monoclinic Mo2Ti2CN (space group Pm) was studied in MACE-MPA-0 (machine-learned potential), where its K0 equals 222 GPa.